Compound  Symmetry  Theory  ΔEf [eV per atom]
LiZnSn  F-43m  PET-OMAD-S (machine-learned potential)  0.0